Task: estimate the optB88-vdW//rev-vdW-DF2 result for Si-terminated C49-TiSi2(021) (unit cell with a < c < b) with an adsorbed layer of CHC (supercell area of 1.36 nm²) (remark: not checked against measurements; the surface itself rearranges).
Answer: mean formation energy per adsorbate (5.2 per nm², against CH4(g) and H2(g)) 2.62 eV, mean formation energy per adsorbate (7.4 per nm², against CH4(g) and H2(g)) 2.80 eV, mean formation energy per adsorbate (8.1 per nm², against CH4(g) and H2(g)) 2.87 eV, mean formation energy per adsorbate (8.8 per nm², against CH4(g) and H2(g)) 2.93 eV, mean formation energy per adsorbate (11.1 per nm², against CH4(g) and H2(g)) 3.08 eV and mean formation energy per adsorbate (14.7 per nm², against CH4(g) and H2(g)) 3.48 eV

Task: estimate the r2SCAN on HSE06 geometries result for an interstitial Mn atom in c-Si (charge +2, spin 5/2, about Td symmetry, nucleus: Si with 4 Si at 2.36 to 2.43 Å and 1 Mn at 2.77 Å, 2.77 Å from the atom with the most spin, mean of 6 alike) (remark: the isotropic part lacks core polarization).
Answer: isotropic ²⁹Si hyperfine coupling a -4.10 MHz and axial ²⁹Si hyperfine coupling b (A∥ = a + 2b) -1.29 MHz

Q: What does rev-vdW-DF2 give for CHCCHCHCCHC(ads) on Ru(10-11) (remark: this method missed its lab check)?
A: The formation energy (against CH4(g) and H2(g)) is 5.56 eV.

Task: estimate the ωB97M-V//r2SCAN+rVV10 result for the reaction C6H4N3* + H* → benzotriazole at a full inhibitor layer of benzotriazole (bound by benzotriazole + OH* → C6H4N3* + H2O; 2.1 per nm²) on amorphous SiO2 with 4.1 OH per nm² (1.45 nm² cell) (remark: r2SCAN+rVV10 missed its lab check on layers' densities and losses; one patch of a glass that a learned potential made; the slab has a lower form).
Answer: reaction energy (to the adsorbed products) 1.64 eV, reaction energy (to the separated products) 2.63 eV and desorption energy of the gaseous product 0.99 eV

Q: What does r²SCAN give for vacancy-assisted Co migration in V2AlC [P6_3/mmc] (substituting for Al, as a complex with a vacant Al site) (remark: not checked against measurements)?
A: The solute-vacancy binding energy (positive if they attract) is -0.07 eV.

Task: estimate the RPBE//r2SCAN+rVV10 result for the reaction SiH2Cl2 → SiH2Cl* + Cl* (dissociative adsorption) on adsorbate-free Ir(111) (1.02 nm² supercell) (remark: not checked against measurements; other bonds change too).
Answer: reaction energy (from the separated reactants to the product) -0.82 eV

Q: What does r²SCAN give for an In atom (bonded to 5 O; 2.68 Å from the defect) at interstitial H (charge -1; as a hydroxyl; nearest metals Zn at 2.5 Å, Ga at 2.5 Å, In at 2.6 Å, In at 2.7 Å and Zn at 3.0 Å) in a-InGaZnO4 (low density, 5.24 g/cc) (remark: such values missed their lab check, which had only other elements; a learned potential made the glass; metals trap two of the electrons, and in HSE06 such forms are almost never as stable as charge +1; includes a lasting rearrangement of the glass)?
A: The quadrupole coupling C_Q of ¹¹⁵In is -286 MHz and the field-gradient asymmetry η is 0.60.

Task: estimate the LAK result for O_i in an amorphous-Al2O3 stack bounded by Mo(110) electrodes, with 6.2 more O atoms per nm² (3.5 Å from the electrode's outermost atomic layer at interface 1, in the amorphous Al2O3, 8.9×10¹³ cm⁻²) (remark: one site in one model; the defect moves or rebonds away from this site; only its sign was checked against measurements).
Answer: shift of the electron barrier (positive if the effective work function rises) 0.33 eV

Task: estimate the HSE result for a C-for-O substitution in ordered Hf0.5Zr0.5O2 [Pc] (polar orthorhombic phase, Hf and Zr in alternate (001) planes, charge +1, spin 1/2, on the O site with 2 Hf and 2 Zr at a mean 2.19 Å, about C1 symmetry, nucleus: O with 2 Zr at 2.04 to 2.18 Å and 1 Hf at 2.10 Å, 2.72 Å from the atom with the most spin) (remark: this charge is never the stable one).
Answer: isotropic ¹⁷O hyperfine coupling a -10.4 MHz, axial ¹⁷O hyperfine coupling b (A∥ = a + 2b) -4.99 MHz, quadrupole coupling eQVzz/h of ¹⁷O 1.49 MHz, field-gradient asymmetry η 0.39, net spin on the atom (in its Voronoi cell) 0.034 electrons and net s spin on the atom (in its PAW sphere) 0.001 electrons

Task: estimate the HSE06 (partly with r2SCAN force constants) + T-matrix and Boltzmann transport result for an Al-for-Hf substitution in monoclinic HfO2 [P2_1/c] (q = -1, defect density 1×10²⁰ cm⁻³, without phonon-carrier scattering, orientational average) (remark: the same calculation in r2SCAN missed its lab check on dopants that give free carriers; the defect's scattering is probably a little low; the host's anharmonic force constants fit less well than usual).
Answer: lattice thermal conductivity at 300 K (free paths limited by boundaries to 20 nm) 4.75 W/(m K), lattice thermal conductivity at 300 K (free paths limited by boundaries to 100 nm) 7.13 W/(m K) and lattice thermal conductivity at 300 K (free paths limited by boundaries to 1000 nm) 9.85 W/(m K)

Q: What does ωB97M-V//r2SCAN+rVV10 give for the reaction Al* + 3 F* + 3 Hhfac(g) → Al vacancy + Al(hfac)3(g) + 3 HF(g) at a top Al atom (originally bonded to 2 O and 2 F) on amorphous Al2O3 with 7.2 F per nm² (1.11 nm² cell) (remark: r2SCAN+rVV10 missed its lab check on which materials etch; one patch of a glass that a learned potential made; the surface is metastable, as it has a lower form)?
A: The overall reaction energy per atom removed is 1.57 eV.

Task: estimate the r²SCAN result for calcium- and tantalum-codoped wurtzite GaN, with 33.3% and 16.7% of cation sites occupied, respectively (fully relaxed Ga24Ca16Ta8N48 supercell, one special quasi-random structure) (remark: not checked against measurements).
Answer: lattice constant a 3.473 Å and lattice constant c 5.359 Å

Q: What does DD-r2SCAN give for interstitial As in diamond-cubic Ge [Fd-3m] (in the lowest form on its migration path) (remark: a rival form or path lies close; the same calculation in r2SCAN missed its lab check)?
A: The relaxation volume (charge 0) is 29.2 Å³.

Q: What does r2SCAN+rVV10//rev-vdW-DF2 give for a layer of I adatoms on the Si-terminated HfSi(210) surface (b < c < a setting) (supercell area of 1.07 nm²) (remark: not checked against measurements)?
A: The mean formation energy per adsorbate (0.9 per nm², against I2(g)) is -1.94 eV, the mean formation energy per adsorbate (1.9 per nm², against I2(g)) is -1.94 eV, the mean formation energy per adsorbate (2.8 per nm², against I2(g)) is -1.92 eV, the mean formation energy per adsorbate (3.7 per nm², against I2(g)) is -1.93 eV, the mean formation energy per adsorbate (4.7 per nm², against I2(g)) is -1.85 eV and the mean formation energy per adsorbate (5.6 per nm², against I2(g)) is -1.80 eV.

Task: estimate the ωB97M-V//r2SCAN+rVV10 result for the reaction O-H* + HfCp(OMe)3 → O-Hf(C5H5)(OMe)2* + MeOH (HfCp(OMe)3 = (cyclopentadienyl)trimethoxohafnium) on β-Si3N4(0001) surface with OH and NH densities of 6.0 and 6.0 nm⁻², respectively (surface cell area 1.50 nm²) (remark: r2SCAN+rVV10 missed its lab check on barriers; the slab has a lower form).
Answer: activation barrier (from the adsorbed state) 0.32 eV and transition-state energy (relative to the separated reactants) -0.98 eV

Task: estimate the harmonic transition-state theory on rev-vdW-DF2 result for surface decomposition of C2H4* to CH2CH* + H* on the Si termination of tetragonal-phase MoSi2(112) (remark: this method missed its lab check on barriers; the surface itself rearranges).
Answer: log10 of the forward rate constant in s⁻¹ (200 °C) 1.7, log10 of the forward rate constant in s⁻¹ (300 °C) 3.7, log10 of the forward rate constant in s⁻¹ (400 °C) 5.0, log10 of the backward rate constant in s⁻¹ (300 °C, per site at unit coverages) 3.2 and log10 of the reaction probability per collision from the gas (300 °C) -2.4

Q: What does RPBE give for a Si dangling bond (backed by two Ge and one Si) near the interface of HfO2/SiO2 on Si0.75Ge0.25(001) strained to Si (0.6 Å into the Si0.75Ge0.25 from interface 4, the lower (001) face of Si0.75Ge0.25 against SiO2, total charge 0, reaction: Si-H → H in one of that atom's back bonds) (remark: one path at one site in one model; the same calculation in HSE06 missed its lab check)?
A: The forward barrier is 1.38 eV, the reverse barrier is 0.21 eV and the reaction energy (final less initial state) is 1.17 eV.

Q: What does ωB97X-D3(BJ) give for the gas-phase ligand exchange MoH2Cp2 + Al(C2H5)3 → MoH(C2H5)Cp2 + AlH(C2H5)2?
A: The Mo-C distance (new bond in the first product) is 2.24 Å, the Mo-C Mayer bond order (new bond in the first product) is 0.94, the Hirshfeld charge on the Mo in the first product is 0.42 e, the Al-H distance (new bond in the second product) is 1.60 Å, the Al-H Mayer bond order (new bond in the second product) is 0.95 and the Hirshfeld charge on the Al in the second product is 0.54 e.

Task: estimate the transition-state theory on RPBE//r2SCAN+rVV10 result for the reaction SiH2Cl2(g) → SiHCl2* + H* (dissociative adsorption) at two neighbouring top atoms (bare C and bare C) on 4H-SiC(000-1) that is otherwise covered with H (0.98 nm² supercell) (remark: r2SCAN+rVV10 missed its lab check on barriers; a spin crossing wasn't calculated; its electronic state is in doubt).
Answer: log10 of the rate of crossing the barrier in s⁻¹ (from the gas at 1 Torr, per free site, 1100 °C) 1.7, log10 of the rate of crossing the barrier in s⁻¹ (from the gas at 1 Torr, per free site, 1350 °C) 2.0 and log10 of the rate of crossing the barrier in s⁻¹ (from the gas at 1 Torr, per free site, 1600 °C) 2.2

Task: estimate the transition-state theory on r2SCAN+rVV10 result for the reaction Ru(EtCp)(dmpd) → Ru(dmpd)* + EtCp* (Ru(EtCp)(dmpd) = (2,4-dimethylpentadienyl)(ethylcyclopentadienyl)ruthenium) at a full inhibitor layer of aniline (bound by aniline → C6H6N* + ½ H2; 4.5 per nm²) on pristine TiN(100) (in-plane cell area 1.78 nm², pressure of the gas 10 Pa) (remark: not checked against measurements; a structure isn't fully relaxed; a surface atom is drawn up, over an unknown barrier; from a constrained structure, not a true saddle; its electronic state is in doubt; the final products' energy is unknown; with estimated vibrations).
Answer: log10 of the net rate per site in s⁻¹, ignoring competing reactions (150 °C) -60.2, log10 of the net rate per site in s⁻¹, ignoring competing reactions (250 °C) -48.9 and log10 of the net rate per site in s⁻¹, ignoring competing reactions (350 °C) -41.2

Task: estimate the r2SCAN on r2SCAN+rVV10 geometries result for the reaction Si-C + H2 → Si-H + H-C of one molecule with one Si-C bond in hydrogenated a-SiC containing 42 atom % H (Si40C44H60 supercell) (attack on Si (linked to 1 H, 3 C) with C leaving (linked to 2 H, 2 Si, at 108°/111°/112° to the breaking bond), for one representative linkage of 1.88 Å) (remark: not checked against measurements; the glass is a bond-switching model).
Answer: energy of the molecule beside the bond before it reacts (relative to the free gas and the empty glass) 0.30 eV

Task: estimate the PBEsol + non-self-consistent spin-orbit coupling on rescaled r2SCAN geometries result for a free-standing 0.63 nm diameter [001] nanowire of WSi2 [I4/mmm] (18 atoms per repeat, as W6Si12, 300 K, current along the wire) (remark: not checked against measurements).
Answer: ballistic conductance 3.05 G₀, ballistic conductance per cross-sectional area 0.764 ×10¹⁵ S/m², ratio to the bulk's ballistic conductance per area 5.17 and ratio to the bulk's conductivity (at the same constant relaxation time) 2.32

Q: What does r2SCAN+rVV10 give for one Li atom on free-standing pristine monolayer 1H-WSe2 (where it lands) (remark: this method missed its lab check)?
A: The distance from the sheet's mid-plane is 3.16 Å.

Task: estimate the r2SCAN+rVV10//rev-vdW-DF2 result for the reaction Al(EtCp)(CH3)2* → Al(CH3)2* + (EtCp)* on Al/Ni-terminated NiAl(110) (remark: the same calculation in rev-vdW-DF2 missed its lab check; no saddle was found on the path).
Answer: energy of the proposed path's top above the adsorbed reactant 0.00 eV and energy of the proposed path's top relative to the gas-phase reactant -1.60 eV

Q: What does r2SCAN+rVV10 give for P21/c-phase HfO2 with 6.25% of cation sites Gd, 3.12% of cation sites Ce and 1.56% of O sites vacant to compensate charge (fully relaxed Hf29Gd2CeO63 supercell, one special quasi-random structure) (remark: not checked against measurements)?
A: The Hill bulk modulus is 180 GPa and the Hill shear modulus is 96 GPa.

Task: estimate the r2SCAN+rVV10 result for 6-atom Ti nucleus on a Mo(110) substrate (putative global minimum, unreacted with the surface) (remark: this method missed its lab check).
Answer: binding energy per atom against isolated adatoms (positive if bound) 0.29 eV, energy to detach one atom as an isolated adatom 0.39 eV, energy per atom relative to the bulk metal -0.26 eV, binding energy per atom against free atoms (positive if bound) 5.14 eV, energy to split into adsorbed clusters of 4 and 2 atoms 0.55 eV and energy to split into adsorbed clusters of 3 and 3 atoms 0.66 eV

Task: estimate the rev-vdW-DF2//r2SCAN+rVV10 result for the reaction HfCp(NMe2)3 → Hf(C5H5)(NMe2)2* + NMe2* (HfCp(NMe2)3 = (cyclopentadienyl)tris(dimethylamido)hafnium) at a full inhibitor layer of methanesulfonic acid (bound by MeSO3H → CH3SO3* + ½ H2; 6.1 per nm²), less one molecule per cell, on clean tungsten (110) surface (surface cell area 1.48 nm²) (remark: not checked against measurements; a lower path may exist; from a constrained structure, not a true saddle; the inhibitors move aside, over an unknown barrier).
Answer: transition-state energy (relative to the separated reactants) 5.59 eV, activation barrier (from the adsorbed state) 6.30 eV and shift of the transition-state energy by the inhibitor (inhibited less uninhibited surface, each at its best site) 7.97 eV

Q: What does r2SCAN+rVV10 give for one In atom on free-standing 1L 1H-MoS2 with a 21.8°-misoriented 5-7 tilt boundary with Mo-Mo bonds (adsorbed state, 120-atom supercell of the sheet) (remark: the cell has a second, opposite boundary)?
A: The highest filled level relative to the vacuum (on the atom's side) is -5.39 eV and the lowest empty level relative to the vacuum (on the atom's side) is -5.31 eV.

Q: What does CCSD(T)//ωB97X-D3(BJ) give for the dissociative (e,2e) ionization of gas-phase Sn(NH2)3 to NH2⁺ and neutral Sn(NH2)2 (remark: not checked against measurements)?
A: The thermochemical threshold energy at 0 K is 12.33 eV.

Task: estimate the RPBE result for Al substituting for Ru at the coincidence interface of RuAl(110) with N-terminated TiN(111) (one antisite atom per 1.64 nm², 13:21 coincidence of surface cells, 11.3° rotation, TiN strained by 1.7% and -1.2%) (remark: the same calculation in r2SCAN missed its lab check; an idealized interface, with no sites tried inside the TiN).
Answer: Rice-Wang change in the work of separation per antisite atom (negative if embrittling) (antisite atom on the RuAl fracture surface) 0.24 eV

Q: What does scalar-relativistic r2SCAN give for a two-atom system of uncharged Rh and Ir in free space (energetically lowest electronic state obtained)?
A: The highest occupied orbital energy (1.5 Å apart) is -3.86 eV, the highest occupied orbital energy (1.6 Å apart) is -4.29 eV, the highest occupied orbital energy (1.8 Å apart) is -4.15 eV, the highest occupied orbital energy (2 Å apart) is -4.67 eV and the highest occupied orbital energy (2.2 Å apart) is -4.59 eV.

Q: What does GGA-PBEsol give for perovskite BaZrO3 with 2 Ca for Ba in 8 formula units (one quasi-random cell, stress-free, space group Pmm2, pseudocubic axes a ≤ b ≤ c) (remark: not checked against measurements; the perovskite cell's tilts and polarity may come from its cation order)?
A: The mean bond angle at the anions that join octahedra is 161.2 degrees.